optB88-vdW gives GaBPAs (R3m) a transverse wave speed cT in a polycrystalline solid of 3.946 km/s and a Debye temperature (elastic) of 496.8 K. PET-OMat-S (machine-learned potential) gives K3NaAg2SbBi (P1) a transverse wave speed cT in a polycrystalline solid of 1.303 km/s and a Debye temperature (elastic) of 133.5 K. r²SCAN gives TiTaFeCo (F-43m) a transverse wave speed cT in a polycrystalline solid of 2.884 km/s and a Debye temperature (elastic) of 399.5 K. GGA-PBEsol predicts that VRuCoPt (Pmmm) has a transverse wave speed cT in a polycrystalline solid of 3.681 km/s and a Debye temperature (elastic) of 521.7 K. PET-OMAD-S+D3(BJ) (machine-learned potential) predicts that MgBeSnPbP4 (Aem2) has a transverse wave speed cT in a polycrystalline solid of 2.453 km/s and a Debye temperature (elastic) of 292.3 K. PET-OMAD-S (machine-learned potential) predicts that Ru2SiGe (P3m1) has a transverse wave speed cT in a polycrystalline solid of 3.166 km/s and a Debye temperature (elastic) of 450.0 K. PET-OMat-S (machine-learned potential) gives Mg2SnSiN4 (Ama2) a transverse wave speed cT in a polycrystalline solid of 4.270 km/s and a Debye temperature (elastic) of 608.4 K. PET-MAD-S 1.6 (machine-learned potential) gives Hf2Zr2Pt3Au (P1) a transverse wave speed cT in a polycrystalline solid of 1.691 km/s and a Debye temperature (elastic) of 211.0 K.